Relaxed structures from a DFT study of a Si dangling bond (backed by three Si) near the interface of SiO2 on Si(001)

They can include metastable forms and reference structures, such as a clean host or a free molecule. Learned potentials proposed many of the starting structures, and made any amorphous part.

A reaction's end (FH7O87Si166), relaxed in r2SCAN:
261
Lattice="12.1738 0 0 0 12.1738 0 -0.3008 0.1299 29.8115" pbc="T T T"
F 1.537 5.729 0.096
O 6.038 6.102 0.128
O 0.909 8.388 0.06
Si 9.339 11.266 0.14
O 3.778 1.396 0.247
Si 2.439 8.949 0.396
Si 2.226 0.925 0.541
O 10.367 10.08 0.507
Si 4.542 5.548 0.582
Si 7.091 10.581 0.642
Si 5.261 1.925 0.715
Si 7.501 6.646 0.726
Si 11.703 7.691 0.699
Si 11.704 3.907 0.854
Si 9.411 3.252 1.002
O 9.863 0.299 1.071
Si 2.302 10.984 1.683
Si 3.489 7.308 1.783
Si 6.078 0.082 1.942
Si 1.056 2.452 1.925
Si 7.185 8.615 1.963
Si 10.865 9.447 1.961
Si 4.789 3.754 2.067
Si 8.353 4.984 2.124
Si 12 5.88 2.09
Si 9.601 1.365 2.291
Si 5.278 8.008 3.231
Si 0.49 10.431 3.174
Si 4.136 11.569 3.159
Si 2.869 3.163 3.298
Si 1.732 6.649 3.266
Si 9.003 9.115 3.375
Si 7.743 0.672 3.483
Si 11.54 1.81 3.472
Si 6.57 4.3 3.457
Si 10.172 5.573 3.487
Si 3.505 1.242 4.559
Si 1.096 8.559 4.553
Si 4.713 9.804 4.633
Si 10.833 3.687 4.745
Si 2.327 4.928 4.731
Si 5.938 6.202 4.672
Si 8.398 10.965 4.721
Si 12.098 12.127 4.732
Si 7.161 2.491 4.815
Si 9.589 7.375 4.824
Si 1.75 0.626 6.029
Si 5.285 1.846 6.037
Si 11.492 7.986 6.04
Si 2.895 9.167 5.988
Si 6.544 10.366 6.039
Si 9.02 3.075 6.113
Si 0.492 4.318 6.071
Si 4.154 5.541 6.062
Si 7.74 6.754 6.102
Si 10.234 11.573 6.067
Si 9.635 1.235 7.425
Si 1.114 2.467 7.387
Si 4.74 3.689 7.4
Si 8.389 4.915 7.437
Si 12.069 6.15 7.411
Si 3.526 7.367 7.4
Si 10.851 9.771 7.438
Si 2.327 10.981 7.393
Si 5.942 12.204 7.394
Si 7.155 8.572 7.45
Si 7.785 0.642 8.75
Si 11.465 1.869 8.762
Si 2.925 3.09 8.761
Si 6.563 4.281 8.779
Si 10.237 5.534 8.764
Si 1.718 6.739 8.771
Si 5.343 7.948 8.799
Si 9.011 9.157 8.79
Si 0.503 10.408 8.775
Si 4.136 11.584 8.768
Si -0.102 0.066 10.135
Si 3.532 1.258 10.112
Si 7.203 2.466 10.129
Si 10.87 3.707 10.121
Si 2.344 4.911 10.131
Si 1.093 8.563 10.113
Si 4.748 9.779 10.141
Si 8.404 11.007 10.119
Si 5.954 6.102 10.155
Si 9.608 7.317 10.152
Si 1.718 0.672 11.501
Si 5.365 1.854 11.462
Si 9.036 3.113 11.477
Si 0.54 4.288 11.489
Si 4.141 5.504 11.541
Si 7.787 6.688 11.524
Si 11.45 7.936 11.475
Si 2.917 9.149 11.466
Si 6.581 10.405 11.479
Si 10.231 11.637 11.47
Si 5.973 0.061 12.844
Si 9.659 1.31 12.833
Si -0.055 6.113 12.827
Si 7.162 8.558 12.804
Si 10.807 9.778 12.783
Si 2.306 10.973 12.789
Si 1.162 2.496 12.909
Si 4.788 3.647 12.866
Si 8.426 4.873 12.932
Si 3.508 7.359 12.875
Si 8.967 9.205 14.132
Si 0.474 10.335 14.108
Si 4.12 11.56 14.146
Si 7.81 0.761 14.172
Si 11.473 1.912 14.228
Si 10.338 5.516 14.203
Si 5.352 7.987 14.186
Si 3.033 3.02 14.298
Si 6.563 4.234 14.295
Si 1.714 6.707 14.269
Si 9.706 7.41 15.446
Si 8.355 11.078 15.442
Si -0.12 12.165 15.436
Si 5.969 6.173 15.507
Si 3.577 1.112 15.637
Si 2.497 4.901 15.612
Si 1.032 8.558 15.579
Si 4.758 9.794 15.569
Si 10.911 3.718 15.659
Si 7.144 2.406 15.765
Si 7.937 6.6 16.67
Si 10.259 11.452 16.738
Si 1.761 0.12 16.815
Si 2.814 9.371 16.837
Si 6.433 10.941 16.786
Si 8.882 3.565 16.917
Si 0.68 4.332 16.939
Si 11.229 8.476 16.901
Si 5.531 1.057 16.998
Si 4.296 5.587 17.028
O 8.284 5.076 17.163
O 10.708 9.97 17.275
O 2.303 10.839 17.342
O 0.39 5.805 17.576
H 4.781 4.369 17.745
H 10.007 0.164 17.906
O 7.852 7.643 17.923
O 1.255 0.798 18.206
O 1.05 3.387 18.224
O 3.059 8.444 18.181
O 6.898 10.186 18.184
O 11.323 7.853 18.409
O 9.23 3.11 18.455
Si 4.149 7.326 18.652
Si 11.717 6.355 18.835
Si 7.036 8.701 18.822
O 10.394 5.46 19.001
O 5.54 8.107 18.956
Si 1.6 2.116 19.056
Si 4.618 1.345 19.196
O 3.214 2.2 19.238
Si 9.697 4.145 19.622
O 4.334 12.019 19.792
O 0.459 6.343 20.143
O 3.749 6.734 20.131
O 5.65 2.123 20.178
O 7.839 8.836 20.214
O 0.824 1.982 20.47
O 10.796 3.407 20.511
O 8.448 4.647 20.487
H 2.162 10.973 20.591
O 6.13 5.757 20.816
Si 3.488 11.38 21.046
O 10.625 0.865 21.15
O 8.038 1.474 21.073
H 2.45 7.945 21.11
Si 11.572 2.189 21.2
O 8.748 11.146 21.169
Si 4.741 6.37 21.38
Si 6.58 2.018 21.497
Si 7.298 4.923 21.559
Si 0.586 6.905 21.648
Si 8.153 9.692 21.55
Si 9.142 0.449 21.667
O 4.261 10.106 21.679
O 1.758 8.007 21.777
O 6.732 3.508 22.11
O 11.368 7.595 22.076
O 3.367 0.344 22.195
O 5.077 7.703 22.218
O 4.022 5.222 22.254
O 6.766 9.804 22.36
O 9.242 8.994 22.497
O 5.897 1.044 22.61
O 0.839 5.595 22.567
Si 5.267 9.262 22.608
O 11.821 2.625 22.737
O 7.802 5.795 22.831
O 3.953 2.668 23.142
Si 4.374 1.116 23.189
O 10.028 4.554 23.211
Si 10.433 8.208 23.224
O 9.058 0.575 23.283
Si 3.948 4.223 23.523
Si 11.065 3.5 23.868
Si 9.014 5.62 23.889
Si 1.153 5.285 24.114
O 9.776 7.021 24.121
O 11.311 9.142 24.22
O 5.005 9.445 24.206
O 2.538 4.492 24.254
O 11.323 0.203 24.47
O 5.18 4.537 24.538
Si 9.891 0.936 24.612
O 4.287 0.438 24.664
O -0.011 4.324 24.725
O 10.176 2.518 24.792
O 1.204 6.696 24.889
O 1.742 11.959 24.953
O 4.868 7.058 25.097
O 8.522 5.061 25.318
Si 5.479 8.512 25.451
O 7.109 8.509 25.585
Si 0.267 12.13 25.6
Si 3.135 12.25 25.745
Si 5.061 5.602 25.754
Si 11.239 9.344 25.836
O 9.095 0.451 25.912
O 9.653 9.382 26.144
O -0.189 10.721 26.302
Si 1.225 7.359 26.36
O 2.336 8.531 26.4
O 0.367 1.305 26.538
O 3.798 5.12 26.599
O -0.216 8.086 26.591
Si 8.121 9.243 26.625
O 2.959 1.357 26.727
O 6.375 5.76 26.675
O 3.381 10.988 26.717
Si 7.814 5.043 26.763
O 7.517 10.733 26.835
O 4.866 8.945 26.895
O 7.458 3.536 27.206
Si 3.361 9.46 27.235
Si 8.304 12.097 27.198
Si 1.608 1.911 27.44
O 1.564 6.158 27.406
O 1.854 3.522 27.589
Si 2.644 4.953 27.696
O 7.264 1.021 27.753
O 8.786 5.812 27.829
O 8.172 8.414 28.012
Si 7.244 2.494 28.417
O 9.336 11.768 28.398
H 10.962 4.735 28.519
Si 8.759 7.135 28.825
O 2.971 9.35 28.806
O 1.275 1.207 28.865
O 11.714 4.409 29.03
O 3.468 5.095 29.081
O 5.839 2.579 29.228
H 6.006 10.484 29.21
H 0.572 5.403 29.34
O 10.296 7.41 29.33
O 8.487 2.789 29.404

A reaction's end (FH5O86Si166), relaxed in r2SCAN:
258
Lattice="12.1738 0 0 0 12.1738 0 -0.3008 0.1299 29.8115" pbc="T T T"
O 0.971 8.318 0.004
O 5.971 6.072 0.1
Si 9.365 11.254 0.112
O 3.817 1.386 0.214
Si 2.467 8.945 0.397
Si 2.264 0.924 0.525
O 10.422 10.092 0.48
Si 4.482 5.552 0.634
Si 11.73 7.676 0.634
Si 7.119 10.568 0.628
Si 5.294 1.922 0.698
Si 7.458 6.62 0.668
Si 11.872 3.915 0.783
Si 9.526 3.28 0.915
O 9.88 0.307 1.019
Si 2.325 10.982 1.67
Si 3.521 7.341 1.824
Si 6.115 0.079 1.925
Si 1.123 2.433 1.942
Si 7.204 8.591 1.931
Si 10.912 9.433 1.924
Si 8.398 4.973 2.046
Si 12.103 5.88 2.013
Si 4.821 3.738 2.068
Si 9.651 1.39 2.229
Si 4.172 11.563 3.144
Si 5.326 8.012 3.242
Si 0.519 10.422 3.161
Si 2.92 3.143 3.315
Si 1.772 6.653 3.272
Si 9.041 9.095 3.33
Si 7.797 0.684 3.443
Si 11.578 1.794 3.447
Si 6.632 4.288 3.42
Si 10.237 5.556 3.396
Si 1.127 8.56 4.55
Si 3.546 1.223 4.563
Si 5.987 6.184 4.65
Si 4.75 9.808 4.63
Si 10.873 3.683 4.702
Si 2.364 4.92 4.726
Si 8.44 10.96 4.675
Si -0.046 12.118 4.718
Si 7.202 2.484 4.793
Si 9.648 7.35 4.766
Si 1.78 0.614 6.019
Si 5.33 1.836 6.026
Si 4.198 5.532 6.046
Si 11.521 7.976 6.022
Si 2.931 9.163 5.979
Si 6.592 10.37 6.016
Si 10.262 11.562 6.046
Si 9.061 3.074 6.085
Si 0.52 4.31 6.051
Si 7.797 6.739 6.066
Si 9.668 1.23 7.402
Si 1.141 2.458 7.372
Si 4.774 3.679 7.387
Si 8.426 4.906 7.418
Si -0.075 6.14 7.395
Si 3.563 7.358 7.384
Si 7.201 8.562 7.416
Si 10.878 9.761 7.421
Si 2.356 10.972 7.386
Si 5.984 12.197 7.384
Si 7.821 0.64 8.739
Si 11.492 1.86 8.748
Si 2.954 3.081 8.745
Si 6.597 4.275 8.764
Si 10.268 5.526 8.753
Si 1.75 6.73 8.754
Si 5.385 7.941 8.774
Si 9.04 9.149 8.776
Si 0.529 10.397 8.762
Si 4.17 11.577 8.754
Si -0.077 0.056 10.123
Si 3.559 1.249 10.098
Si 7.231 2.461 10.119
Si 10.895 3.696 10.111
Si 2.369 4.902 10.118
Si 5.983 6.096 10.139
Si 9.634 7.309 10.14
Si 1.12 8.552 10.099
Si 4.781 9.769 10.124
Si 8.432 11 10.107
Si 1.743 0.663 11.489
Si 5.389 1.848 11.453
Si 9.06 3.106 11.472
Si 0.564 4.28 11.478
Si 4.166 5.497 11.527
Si 7.812 6.682 11.514
Si 11.476 7.929 11.464
Si 2.945 9.14 11.45
Si 6.607 10.398 11.469
Si 10.256 11.628 11.462
Si 9.678 1.3 12.828
Si -0.036 6.104 12.818
Si 7.185 8.551 12.796
Si 10.829 9.769 12.776
Si 2.329 10.963 12.777
Si 5.993 12.225 12.836
Si 1.184 2.486 12.899
Si 4.805 3.64 12.857
Si 8.443 4.867 12.925
Si 3.529 7.35 12.863
Si 8.987 9.199 14.129
Si 0.497 10.326 14.099
Si 4.138 11.553 14.141
Si 7.827 0.75 14.168
Si 11.494 1.905 14.22
Si 10.353 5.513 14.195
Si 5.371 7.98 14.176
Si 3.049 3.013 14.294
Si 6.577 4.228 14.287
Si 1.734 6.698 14.26
Si 9.719 7.404 15.447
Si 8.367 11.068 15.445
Si -0.101 12.156 15.428
Si 5.975 6.165 15.501
Si 3.59 1.103 15.637
Si 10.923 3.714 15.647
Si 2.505 4.892 15.611
Si 1.049 8.548 15.571
Si 4.772 9.784 15.563
Si 7.152 2.395 15.757
Si 7.942 6.592 16.664
Si 10.277 11.442 16.732
Si 1.774 0.106 16.818
Si 2.828 9.355 16.834
Si 6.441 10.929 16.79
Si 8.891 3.556 16.9
Si 0.684 4.326 16.937
Si 11.248 8.466 16.9
Si 5.54 1.052 17.005
Si 4.305 5.574 17.029
O 8.292 5.066 17.146
O 10.73 9.962 17.269
O 2.32 10.824 17.337
O 0.404 5.788 17.601
H 4.796 4.349 17.731
H 10.032 0.157 17.899
O 7.845 7.626 17.923
O 1.263 0.772 18.213
O 1.042 3.36 18.207
O 3.064 8.424 18.179
O 6.889 10.163 18.186
O 9.237 3.104 18.439
O 11.348 7.848 18.41
Si 4.141 7.301 18.668
Si 11.718 6.347 18.848
Si 7.027 8.679 18.828
O 10.379 5.469 18.993
O 5.534 8.081 18.974
Si 1.589 2.101 19.057
Si 4.613 1.354 19.206
O 3.201 2.197 19.243
Si 9.678 4.151 19.606
O 4.337 12.026 19.801
O 3.718 6.713 20.146
O 5.628 2.146 20.192
O 0.433 6.327 20.177
O 7.832 8.815 20.218
O 8.409 4.644 20.447
O 0.798 1.983 20.465
O 10.772 3.42 20.507
H 2.144 11.005 20.581
O 6.076 5.727 20.804
Si 3.471 11.396 21.048
O 10.597 0.874 21.137
O 8.009 1.478 21.072
H 2.419 7.96 21.109
O 8.722 11.149 21.124
Si 11.544 2.198 21.194
Si 4.711 6.36 21.402
Si 6.56 2.034 21.511
Si 7.274 4.929 21.536
Si 8.131 9.702 21.539
Si 9.115 0.445 21.647
Si 0.553 6.926 21.669
O 4.223 10.112 21.682
O 1.731 8.024 21.779
O 6.734 3.52 22.128
O 11.334 7.632 22.065
O 3.349 0.365 22.193
O 5.069 7.711 22.201
O 4.015 5.246 22.338
O 6.736 9.827 22.334
O 9.214 9.034 22.513
O 5.869 1.072 22.627
O 0.796 5.649 22.634
Si 5.245 9.269 22.595
O 11.782 2.644 22.73
O 7.782 5.843 22.775
Si 4.344 1.135 23.202
O 3.909 2.685 23.177
O 9.979 4.574 23.201
Si 10.404 8.233 23.226
O 9.028 0.535 23.263
Si 3.888 4.231 23.595
Si 11.004 3.509 23.858
Si 8.965 5.65 23.864
O 9.745 7.04 24.112
Si 1.084 5.297 24.177
O 11.297 9.151 24.224
O 4.985 9.437 24.194
O 2.469 4.501 24.307
O 11.301 0.234 24.454
Si 9.851 0.931 24.588
O 4.258 0.435 24.667
O -0.084 4.318 24.741
O 5.058 4.504 24.689
O 10.096 2.52 24.752
O 1.707 11.979 24.949
O 1.133 6.671 25.01
O 4.829 7.048 25.107
O 8.405 5.102 25.268
Si 5.446 8.504 25.443
O 7.073 8.498 25.591
Si 0.232 12.157 25.594
Si 3.099 12.257 25.745
Si 11.189 9.381 25.834
O 9.065 0.438 25.889
Si 4.965 5.626 25.855
O 9.596 9.432 26.098
O -0.236 10.755 26.299
O 0.334 1.322 26.543
Si 1.124 7.374 26.463
O 2.269 8.52 26.478
O 11.873 8.138 26.635
Si 8.079 9.263 26.614
O 2.929 1.369 26.721
Si 7.761 5.071 26.742
O 6.301 5.758 26.744
O 3.33 10.987 26.712
O 3.701 5.284 26.777
O 7.458 10.748 26.819
O 4.829 8.951 26.877
O 7.455 3.551 27.182
Si 3.333 9.464 27.242
Si 8.28 12.093 27.18
Si 1.58 1.93 27.433
O 1.813 3.54 27.564
O 1.399 6.211 27.571
O 7.269 1.033 27.752
Si 2.487 5.009 27.798
O 8.743 5.864 27.764
O 8.172 8.463 28.014
Si 7.28 2.513 28.399
O 9.326 11.734 28.361
Si 8.739 7.146 28.788
O 3.018 9.369 28.832
O 1.278 1.227 28.868
F -0.253 4.306 29.045
O 5.888 2.609 29.238
H 6.03 10.482 29.197
O 3.15 5.153 29.276
O 10.265 7.421 29.328
O 8.552 2.795 29.352

A reaction's end (FH7O87Si166), relaxed in HSE06:
261
Lattice="12.1738 0 0 0 12.1738 0 -0.3008 0.1299 29.8115" pbc="T T T"
O 0.958 8.319 0.049
O 5.967 6.091 0.142
Si 9.367 11.287 0.144
O 3.785 1.368 0.282
Si 2.453 8.948 0.421
O 10.427 10.137 0.529
Si 2.232 0.919 0.565
Si 5.268 1.908 0.725
Si 4.478 5.56 0.65
Si 7.449 6.643 0.707
Si 11.711 7.696 0.678
Si 7.125 10.587 0.662
Si 11.87 3.947 0.858
O 9.867 0.349 1.041
Si 9.507 3.308 0.956
Si 2.31 10.98 1.704
Si 3.51 7.345 1.844
Si 6.105 0.084 1.959
Si 1.108 2.438 1.984
Si 7.193 8.611 1.965
Si 10.903 9.456 1.961
Si 4.814 3.742 2.08
Si 8.393 5.002 2.088
Si 12.077 5.911 2.078
Si 9.646 1.416 2.262
Si 0.513 10.427 3.197
Si 4.161 11.565 3.168
Si 2.916 3.151 3.335
Si 1.767 6.666 3.303
Si 5.311 8.023 3.263
Si 6.62 4.298 3.438
Si 10.217 5.577 3.448
Si 9.03 9.108 3.36
Si 7.79 0.698 3.467
Si 11.569 1.802 3.482
Si 3.538 1.23 4.579
Si 1.122 8.569 4.579
Si 10.861 3.693 4.728
Si 2.357 4.925 4.745
Si 5.975 6.194 4.664
Si 4.738 9.814 4.652
Si 8.431 10.973 4.696
Si 12.12 12.124 4.747
Si 7.191 2.496 4.812
Si 9.633 7.371 4.804
Si 1.775 0.623 6.036
Si 5.32 1.843 6.038
Si 11.515 7.986 6.046
Si 2.923 9.171 6.002
Si 6.582 10.377 6.03
Si 9.05 3.082 6.102
Si 0.512 4.318 6.067
Si 4.19 5.54 6.061
Si 7.78 6.749 6.084
Si 10.253 11.568 6.066
Si 9.658 1.238 7.414
Si 1.133 2.466 7.382
Si 4.766 3.685 7.396
Si 8.416 4.914 7.429
Si 12.091 6.146 7.407
Si 3.555 7.363 7.397
Si 7.188 8.571 7.429
Si 10.87 9.77 7.437
Si 2.349 10.98 7.4
Si 5.975 12.204 7.392
Si 7.812 0.644 8.744
Si 11.484 1.866 8.752
Si 2.947 3.087 8.75
Si 6.589 4.279 8.769
Si 10.259 5.53 8.758
Si 1.742 6.734 8.761
Si 5.375 7.946 8.783
Si 9.032 9.152 8.782
Si 0.521 10.406 8.771
Si 4.163 11.584 8.76
Si -0.085 0.064 10.125
Si 3.552 1.255 10.1
Si 7.223 2.465 10.119
Si 10.887 3.7 10.111
Si 2.362 4.906 10.118
Si 5.976 6.099 10.139
Si 9.626 7.311 10.14
Si 1.112 8.557 10.099
Si 4.773 9.775 10.124
Si 8.425 11.004 10.106
Si 5.383 1.851 11.448
Si 2.937 9.143 11.444
Si 1.736 0.668 11.485
Si 9.053 3.108 11.467
Si 0.558 4.28 11.473
Si 4.159 5.5 11.522
Si 7.806 6.68 11.51
Si 11.468 7.931 11.458
Si 6.601 10.402 11.462
Si 10.249 11.633 11.457
Si 9.671 1.303 12.82
Si 4.797 3.643 12.847
Si -0.043 6.106 12.805
Si 3.522 7.352 12.849
Si 7.178 8.553 12.782
Si 10.823 9.771 12.762
Si 2.322 10.966 12.765
Si 5.99 12.228 12.825
Si 1.178 2.489 12.892
Si 8.435 4.866 12.918
Si 8.981 9.203 14.107
Si 0.492 10.323 14.082
Si 4.135 11.553 14.119
Si 7.821 0.752 14.156
Si 11.488 1.904 14.207
Si 10.348 5.511 14.179
Si 1.728 6.698 14.241
Si 5.365 7.98 14.155
Si 3.044 3.014 14.283
Si 6.567 4.225 14.276
Si 9.713 7.406 15.416
Si 8.367 11.069 15.425
Si -0.106 12.151 15.406
Si 5.968 6.167 15.479
Si 1.047 8.545 15.55
Si 4.769 9.785 15.533
Si 3.589 1.098 15.612
Si 10.917 3.713 15.63
Si 2.499 4.898 15.591
Si 7.138 2.392 15.742
Si 7.937 6.598 16.633
Si 10.278 11.433 16.712
Si 1.777 0.094 16.782
Si 2.832 9.348 16.807
Si 6.437 10.925 16.758
Si 8.877 3.56 16.873
Si 0.682 4.321 16.915
Si 11.244 8.458 16.869
Si 5.531 1.036 16.987
Si 4.301 5.572 17.004
O 8.285 5.071 17.104
O 10.732 9.952 17.237
O 2.324 10.816 17.302
O 0.397 5.77 17.596
H 4.789 4.344 17.698
H 10.035 0.139 17.884
O 7.846 7.632 17.889
O 3.079 8.416 18.145
O 1.271 0.761 18.175
O 1.063 3.341 18.163
O 6.879 10.158 18.152
O 9.203 3.11 18.413
O 11.332 7.833 18.373
Si 4.152 7.296 18.645
Si 11.7 6.34 18.827
Si 7.03 8.68 18.797
O 5.544 8.07 18.946
Si 1.598 2.085 19.018
O 10.366 5.457 18.972
Si 4.609 1.32 19.199
O 3.207 2.176 19.22
Si 9.665 4.142 19.581
O 4.314 12.008 19.815
O 3.737 6.714 20.127
O 5.639 2.097 20.178
O 0.399 6.33 20.162
O 7.834 8.823 20.186
O 0.792 1.961 20.414
O 8.418 4.638 20.45
O 10.763 3.388 20.453
H 2.135 10.993 20.63
O 6.099 5.742 20.807
O 10.597 0.855 21.121
O 8.009 1.448 21.093
Si 11.544 2.177 21.142
H 2.422 7.942 21.065
O 8.73 11.127 21.132
Si 3.466 11.391 21.079
Si 4.722 6.359 21.388
Si 6.556 2.011 21.505
Si 7.28 4.916 21.534
Si 8.129 9.68 21.524
Si 9.124 0.421 21.649
Si 0.55 6.946 21.641
O 1.714 8.057 21.703
O 4.226 10.118 21.721
O 6.724 3.505 22.093
O 11.341 7.638 22.073
O 3.353 0.367 22.216
O 5.049 7.704 22.206
O 4.031 5.228 22.304
O 6.737 9.796 22.318
O 9.204 8.998 22.493
O 5.866 1.073 22.638
O 0.835 5.676 22.602
Si 5.248 9.255 22.61
O 11.802 2.643 22.667
O 7.782 5.796 22.794
Si 4.347 1.138 23.221
O 3.914 2.687 23.196
O 9.987 4.557 23.189
Si 10.393 8.217 23.226
O 9.064 0.509 23.267
Si 3.913 4.24 23.581
Si 11.043 3.506 23.796
Si 8.971 5.619 23.878
Si 1.114 5.316 24.141
O 9.742 7.015 24.099
O 11.264 9.141 24.234
O 5.015 9.42 24.211
O 2.499 4.533 24.29
O 11.339 0.207 24.462
Si 9.893 0.903 24.582
O 4.265 0.444 24.688
O 10.172 2.494 24.712
O -0.046 4.312 24.679
O 5.087 4.527 24.658
O 1.143 6.681 24.984
O 1.731 11.961 24.974
O 4.821 7.054 25.148
O 8.444 5.067 25.287
Si 5.455 8.501 25.477
O 7.077 8.516 25.643
Si 0.257 12.129 25.613
Si 11.191 9.357 25.846
Si 3.119 12.25 25.77
O 9.118 0.469 25.908
Si 5.006 5.615 25.855
O 9.608 9.403 26.145
O -0.225 10.729 26.302
Si 1.151 7.365 26.443
H 10.401 3.117 26.488
O 2.283 8.517 26.484
O 0.356 1.294 26.562
O 11.896 8.116 26.626
O 6.356 5.777 26.699
Si 8.086 9.287 26.655
O 3.342 10.983 26.737
O 2.943 1.352 26.754
Si 7.813 5.065 26.772
O 3.763 5.212 26.786
O 7.497 10.787 26.811
O 4.83 8.957 26.905
Si 8.312 12.128 27.194
O 7.381 3.591 27.253
O 10.189 3.629 27.272
Si 3.333 9.461 27.265
Si 1.595 1.911 27.46
H 10.989 4.098 27.512
O 1.446 6.183 27.522
O 1.82 3.525 27.577
O 7.297 1.063 27.749
Si 2.529 4.987 27.791
O 8.719 5.948 27.782
O 8.159 8.532 28.08
Si 7.239 2.524 28.436
O 9.331 11.757 28.392
Si 8.718 7.196 28.826
O 2.994 9.368 28.849
O 1.274 1.23 28.896
O 5.818 2.551 29.23
F -0.134 4.432 29.166
H 6.039 10.504 29.23
O 3.166 5.167 29.274
O 10.243 7.452 29.377
O 8.432 2.805 29.471
